Calculated properties

| compound | space group | theory | formation energy [eV per atom] |
|---|---|---|---|
| La4YIrSb2 | Pnma, No. 62 | r²SCAN | -1.1 |
| SrZn2As2 | Pnma, No. 62 | r²SCAN | -0.8 |
| Ni5Ir | C2/m, No. 12 | r2SCAN+rVV10 | 0.0 |
| hexagonal InGaO3 | P63/mmc | r2SCAN+rVV10 | -2.0 |
| Cd5OS4 | I-4 | r2SCAN+D4 | -0.9 |
| YbCu | Pnma | r2SCAN+rVV10 | -0.2 |
| Ca3La3GaSi2 | P-62m, No. 189 | r2SCAN+rVV10 | -0.5 |
| La4Bi3Se | P2/c | r2SCAN+rVV10 | -1.5 |
| La3VO6 | Cmc21 | r2SCAN+U+rVV10 | -3.4 |
| Zr6NiSb2 | P-62m, No. 189 | r²SCAN | -0.7 |
| Ho3GeSi4 | P-62c, No. 190 | r²SCAN | -0.7 |
| Mn5Fe3 | Cmmm, No. 65 | r²SCAN | 0.1 |
| TiSi2O6 | C2/c | HSE06 | -3.0 |
| cubic perovskite KPaO3 | - | r²SCAN | -3.4 |
| TiTa2C2 | C2/c, No. 15 | PBEsol | -0.7 |
| YZrPb | P4/nmm, No. 129 | r²SCAN | -0.6 |